First-principles data

Within DFT (r2SCAN), an O atom (neighbours Ga at 1.87 Å (which has 4 O), Zn at 1.90 Å (3 O), Zn at 1.97 Å (4 O), Zn at 2.15 Å (4 O); 2.75 Å from the defect) at an O vacancy (charge +2; the missing O was bonded to 4 Zn; nearest metals Zn at 2.3 Å, Zn at 2.5 Å, Zn at 2.7 Å, Zn at 2.7 Å and Ga at 3.3 Å) in amorphous ternary oxide containing gallium and zinc in a mole ratio of 1 to 1 (remark: such values missed their lab check; a learned potential made the glass) is found to have an electric quadrupole coupling constant C_Q of the O-17 nucleus of 1.31 MHz and an electric field gradient asymmetry parameter of 0.04.
An O atom (bonded to 3 Ga and 1 Zn at 1.90 to 2.13 Å) in amorphous ternary oxide containing gallium and zinc in a mole ratio of 5 to 1 (pristine, quenched model 7) was studied in DFT (r2SCAN) (remark: such values missed their lab check; a learned potential made the glass; the sign means little, as η is near 1), where its electric quadrupole coupling constant C_Q of the O-17 nucleus equals -2.27 MHz and its electric field gradient asymmetry parameter equals 0.97.
An O atom (bonded to 3 Ga; 2.85 Å from the defect) at interstitial H (charge -1; as a hydroxyl; nearest metals Ga at 2.4 Å, Ga at 2.6 Å, Ga at 2.8 Å, Ga at 2.8 Å and Ga at 2.9 Å) in amorphous Ga₂O₃ (a-Ga₂O₃) was studied in HSE06 on r2SCAN geometries (remark: such values missed their lab check; a learned potential made the glass; metals trap two of the electrons), where its electric quadrupole coupling constant C_Q of the O-17 nucleus equals 5.66 MHz.
Within LAK on r2SCAN geometries, an O atom (bonded to 2 Ga; to 1 In and 2 Ga without the defect; 3.68 Å from the defect) at interstitial H (charge +1; as a hydroxyl; nearest metals Ga at 2.4 Å, Ga at 2.5 Å, Ga at 2.7 Å, Ga at 2.7 Å and In at 3.5 Å) in amorphous ternary oxide containing indium and gallium in a mole ratio of 1 to 5 (remark: such values missed their lab check; a learned potential made the glass; includes a lasting rearrangement of the glass; the sign means little, as η is near 1) is found to have an electric quadrupole coupling constant C_Q of the O-17 nucleus of -4.52 MHz.
Within DFT (r2SCAN), an O atom (bonded to 2 In and 1 Ga at 1.85 to 2.10 Å) in non-crystalline In–Ga–Zn oxide with [In]:[Ga]:[Zn] = 3:2:1 (pristine, quenched model 5) (remark: such values missed their lab check; a learned potential made the glass) is found to have an electric quadrupole coupling constant C_Q of the O-17 nucleus of 5.58 MHz and an electric field gradient asymmetry parameter of 0.30.
Within LAK on r2SCAN geometries, an O atom (bonded to 4 Zn; 3.14 Å from the defect) at interstitial H (charge +1; as a hydroxyl; nearest metals Zn at 2.3 Å, Zn at 2.3 Å, Zn at 2.6 Å, Zn at 2.6 Å and Zn at 2.7 Å) in amorphous ternary oxide containing indium and zinc in a mole ratio of 1 to 5 (remark: such values missed their lab check; a learned potential made the glass) is found to have an electric quadrupole coupling constant C_Q of the O-17 nucleus of 3.02 MHz.
Within DFT (r2SCAN), an O atom (bonded to 3 In; 3.37 Å from the defect) at interstitial H (charge -1; as a hydroxyl; nearest metals Ga at 2.3 Å, In at 2.6 Å, In at 2.8 Å, Ga at 3.0 Å and In at 3.3 Å) in amorphous ternary oxide containing indium and gallium in a mole ratio of 3 to 1 (remark: such values missed their lab check; a learned potential made the glass; the structure isn't a minimum in HSE06; it may ionize in a larger cell; metals trap two of the electrons, and in HSE06 such forms are almost never as stable as charge +1; includes a lasting rearrangement of the glass) is found to have an electric quadrupole coupling constant C_Q of the O-17 nucleus of 4.18 MHz and an electric field gradient asymmetry parameter of 0.36.
An O atom (bonded to 1 In, 1 Ga and 1 Zn; 3.05 Å from the defect) at an O vacancy (charge 0; the missing O was bonded to 2 In and 2 Zn; nearest metals In at 1.9 Å, In at 1.9 Å, Zn at 2.2 Å, Zn at 2.3 Å and Ga at 3.4 Å) in amorphous InGaZnO4 (cooled at 3 K/ps) was studied in LAK on r2SCAN geometries (remark: such values missed their lab check; a learned potential made the glass), where its electric quadrupole coupling constant C_Q of the O-17 nucleus equals 4.40 MHz.
Within LAK on r2SCAN geometries, an O atom (bonded to 1 In and 3 Zn; 3.68 Å from the defect) at interstitial H (charge -1; as H on metal; nearest metals Zn at 1.6 Å, Zn at 1.7 Å, Ga at 2.5 Å, Zn at 2.5 Å and Ga at 3.0 Å) in amorphous In-Ga-Zn oxide (In:Ga:Zn = 2:1:3) (remark: such values missed their lab check; a learned potential made the glass; usually not the lowest form at this charge) is found to have an electric quadrupole coupling constant C_Q of the O-17 nucleus of 1.78 MHz.
Within HSE06 on r2SCAN geometries, an O atom (bonded to 1 In and 2 Ga at 1.84 to 2.10 Å) in non-crystalline In–Ga–Zn oxide with [In]:[Ga]:[Zn] = 3:1:1 (pristine, quenched model 5) (remark: such values missed their lab check; a learned potential made the glass) is found to have an electric quadrupole coupling constant C_Q of the O-17 nucleus of 5.80 MHz.
An O atom (bonded to 2 In and 2 Ga at 1.94 to 2.36 Å) in amorphous ternary oxide containing indium and gallium in a mole ratio of 2 to 1 (pristine, quenched model 4) was studied in HSE06 on r2SCAN geometries (remark: such values missed their lab check; a learned potential made the glass; the sign means little, as η is near 1), where its electric quadrupole coupling constant C_Q of the O-17 nucleus equals 2.81 MHz.
Within DFT (r2SCAN), an O atom (neighbours In at 2.08 Å (which has 6 O), In at 2.10 Å (5 O), In at 2.23 Å (3 O); 2.43 Å from the defect) at an O vacancy with one H 3.1 Å away (charge -1; as H on metal; the missing O was bonded to 3 In; the metals nearest to the vacant site are In at 1.5 Å, In at 2.1 Å, In at 2.4 Å, Zn at 2.4 Å and In at 3.6 Å) in amorphous ternary oxide containing indium and zinc in a mole ratio of 2 to 1 (remark: such values missed their lab check; a learned potential made the glass; it may ionize in a larger cell; metals trap two of the electrons, and in HSE06 such forms are almost never as stable as charge +1; includes a lasting rearrangement of the glass) is found to have an electric quadrupole coupling constant C_Q of the O-17 nucleus of 5.22 MHz and an electric field gradient asymmetry parameter of 0.29.
Within HSE06 on r2SCAN geometries, an O atom (bonded to 1 In, 1 Ga and 2 Zn; 3.75 Å from the defect) at interstitial H (charge +1; as a hydroxyl; nearest metals Ga at 2.3 Å, Ga at 2.4 Å, Zn at 2.5 Å, Zn at 2.9 Å and Ga at 3.1 Å) in non-crystalline In–Ga–Zn oxide with [In]:[Ga]:[Zn] = 1:3:2 (remark: such values missed their lab check; a learned potential made the glass; includes a lasting rearrangement of the glass) is found to have an electric quadrupole coupling constant C_Q of the O-17 nucleus of 2.63 MHz.
Within DFT (r2SCAN), an O atom (bonded to 1 In and 2 Ga; 3.71 Å from the defect) at an O vacancy holding one H (charge +1; as H on metal; the missing O was bonded to 1 In and 2 Ga; nearest metals Ga at 1.9 Å, In at 2.2 Å, Ga at 2.4 Å, Ga at 2.9 Å and Ga at 3.5 Å) in amorphous ternary oxide containing indium and gallium in a mole ratio of 1 to 1 (remark: such values missed their lab check; a learned potential made the glass) is found to have an electric quadrupole coupling constant C_Q of the O-17 nucleus of 4.38 MHz and an electric field gradient asymmetry parameter of 0.44.
An O atom (bonded to 3 In and 1 Ga; 3.08 Å from the defect) at interstitial H (charge -1; as H on metal; nearest metals In at 1.8 Å, Ga at 2.3 Å, Ga at 2.5 Å, In at 3.0 Å and In at 3.1 Å) in amorphous ternary oxide containing indium and gallium in a mole ratio of 1 to 2 was studied in HSE06 on r2SCAN geometries (remark: such values missed their lab check; a learned potential made the glass; usually not the lowest form at this charge), where its electric quadrupole coupling constant C_Q of the O-17 nucleus equals 1.36 MHz.
Within HSE06 on r2SCAN geometries, an O atom (bonded to 2 In and 2 Zn; 2.94 Å from the defect) at interstitial H (charge -1; as H on metal; nearest metals Ga at 1.7 Å, In at 1.9 Å, Zn at 2.8 Å, Zn at 2.9 Å and Zn at 3.2 Å) in non-crystalline In–Ga–Zn oxide with [In]:[Ga]:[Zn] = 1:1:2 (remark: such values missed their lab check; a learned potential made the glass; usually not the lowest form at this charge) is found to have an electric quadrupole coupling constant C_Q of the O-17 nucleus of -2.57 MHz.
An O atom (bonded to 1 In and 3 Zn; 3.99 Å from the defect) at interstitial H (charge +1; as a hydroxyl; nearest metals Zn at 2.5 Å, In at 2.7 Å, Zn at 2.7 Å, In at 2.8 Å and In at 3.5 Å) in non-crystalline In–Ga–Zn oxide with [In]:[Ga]:[Zn] = 2:1:2 was studied in HSE06 on r2SCAN geometries (remark: such values missed their lab check; a learned potential made the glass; includes a lasting rearrangement of the glass), where its electric quadrupole coupling constant C_Q of the O-17 nucleus equals 3.01 MHz.
Within HSE06 on r2SCAN geometries, an O atom (bonded to 1 In and 3 Zn; 3.19 Å from the defect) at an O vacancy holding one H (charge +1; as H on metal; the missing O was bonded to 3 In and 1 Zn; nearest metals Zn at 1.8 Å, In at 2.2 Å, In at 2.3 Å, In at 2.8 Å and In at 2.9 Å) in amorphous ternary oxide containing indium and zinc in a mole ratio of 1 to 1 (remark: such values missed their lab check; a learned potential made the glass) is found to have an electric quadrupole coupling constant C_Q of the O-17 nucleus of -1.19 MHz.
Within DFT (r2SCAN), an O atom (bonded to 1 In and 2 Zn at 1.95 to 2.12 Å) in amorphous ternary oxide containing indium and zinc in a mole ratio of 1 to 3 (pristine, quenched model 7) (remark: such values missed their lab check; a learned potential made the glass; the sign means little, as η is near 1) is found to have an electric quadrupole coupling constant C_Q of the O-17 nucleus of -2.30 MHz and an electric field gradient asymmetry parameter of 0.97.
Within LAK on r2SCAN geometries, an O atom (bonded to 3 In; 2.99 Å from the defect) at interstitial H (charge +1; as a hydroxyl; nearest metals Ga at 2.4 Å, Ga at 2.5 Å, Zn at 2.9 Å, In at 3.1 Å and Ga at 3.2 Å) in non-crystalline In–Ga–Zn oxide with [In]:[Ga]:[Zn] = 1:2:1 (remark: such values missed their lab check; a learned potential made the glass; the sign means little, as η is near 1) is found to have an electric quadrupole coupling constant C_Q of the O-17 nucleus of -4.05 MHz.
Within LAK on r2SCAN geometries, an O atom (bonded to 3 Ga; 2.63 Å from the defect) at interstitial H (charge -1; as H on metal; nearest metals Zn at 1.6 Å, Ga at 1.8 Å, Ga at 2.4 Å, Ga at 2.8 Å and Ga at 2.9 Å) in non-crystalline In–Ga–Zn oxide with [In]:[Ga]:[Zn] = 1:4:1 (remark: such values missed their lab check; a learned potential made the glass; usually not the lowest form at this charge; includes a lasting rearrangement of the glass) is found to have an electric quadrupole coupling constant C_Q of the O-17 nucleus of 6.10 MHz.
Within HSE06 on r2SCAN geometries, an O atom (bonded to 2 Ga and 1 Zn; 2.95 Å from the defect) at an O vacancy (charge 0; the missing O was bonded to 2 Ga and 1 Zn; nearest metals Ga at 1.5 Å, Ga at 1.6 Å, Zn at 3.3 Å, Ga at 3.3 Å and Ga at 3.5 Å) in amorphous ternary oxide containing gallium and zinc in a mole ratio of 2 to 1 (remark: such values missed their lab check; a learned potential made the glass) is found to have an electric quadrupole coupling constant C_Q of the O-17 nucleus of 4.06 MHz.
Within LAK on r2SCAN geometries, an O atom (bonded to 1 In and 3 Zn; 3.04 Å from the defect) at an O vacancy holding one H (charge -1; as H on metal; the missing O was bonded to 4 Zn; nearest metals Zn at 1.6 Å, Zn at 1.6 Å, Zn at 1.8 Å, Zn at 2.1 Å and Zn at 3.3 Å) in amorphous ternary oxide containing indium and zinc in a mole ratio of 1 to 2 (remark: such values missed their lab check; a learned potential made the glass; it may ionize in a larger cell; metals trap two of the electrons, and in HSE06 such forms are almost never as stable as charge +1) is found to have an electric quadrupole coupling constant C_Q of the O-17 nucleus of 1.70 MHz.
An O atom (bonded to 1 In and 3 Zn; 3.59 Å from the defect) at an O vacancy with one H 3.7 Å away (charge +1; as H on metal; the missing O was bonded to 3 In and 1 Zn; the metals nearest to the vacant site are Zn at 1.6 Å, In at 2.1 Å, In at 2.6 Å, Zn at 3.0 Å and In at 3.0 Å) in non-crystalline In–Ga–Zn oxide with [In]:[Ga]:[Zn] = 5:1:3 was studied in DFT (r2SCAN) (remark: such values missed their lab check; a learned potential made the glass), where its electric quadrupole coupling constant C_Q of the O-17 nucleus equals 2.87 MHz and its electric field gradient asymmetry parameter equals 0.74.
Within DFT (r2SCAN), an O atom (bonded to 4 In; 3.67 Å from the defect) at interstitial H (charge +1; as a hydroxyl; nearest metals In at 2.6 Å, In at 2.6 Å, In at 2.6 Å, In at 2.7 Å and In at 2.8 Å) in amorphous In₂O₃ (a-In₂O₃) (remark: such values missed their lab check; a learned potential made the glass) is found to have an electric quadrupole coupling constant C_Q of the O-17 nucleus of -1.86 MHz and an electric field gradient asymmetry parameter of 0.78.
Within DFT (r2SCAN), an O atom (bonded to 2 Ga and 1 Zn; 3.08 Å from the defect) at an O vacancy holding one H (charge -1; as H on metal; the missing O was bonded to 1 In, 2 Ga and 1 Zn; nearest metals Ga at 1.6 Å, Ga at 1.8 Å, Zn at 2.5 Å, In at 2.8 Å and Ga at 3.3 Å) in non-crystalline In–Ga–Zn oxide with [In]:[Ga]:[Zn] = 2:3:1 (remark: such values missed their lab check; a learned potential made the glass; metals trap two of the electrons, and in HSE06 such forms are almost never as stable as charge +1) is found to have an electric quadrupole coupling constant C_Q of the O-17 nucleus of 5.01 MHz and an electric field gradient asymmetry parameter of 0.56.
Within HSE06 on r2SCAN geometries, an O atom (bonded to 4 Zn at 1.89 to 2.10 Å) in amorphous Ga-Zn oxide (Ga:Zn = 1:2) (defect-free, quenched sample 6) (remark: such values missed their lab check; a learned potential made the glass) is found to have an electric quadrupole coupling constant C_Q of the O-17 nucleus of 2.92 MHz.
An O atom (bonded to 2 In and 1 Ga; 3.09 Å from the defect) at interstitial H (charge +1; as a hydroxyl; nearest metals Ga at 2.7 Å, In at 2.7 Å, In at 2.8 Å, In at 2.9 Å and In at 3.0 Å) in non-crystalline In–Ga–Zn oxide with [In]:[Ga]:[Zn] = 4:1:1 was studied in DFT (r2SCAN) (remark: such values missed their lab check; a learned potential made the glass; includes a lasting rearrangement of the glass), where its electric quadrupole coupling constant C_Q of the O-17 nucleus equals 5.80 MHz and its electric field gradient asymmetry parameter equals 0.36.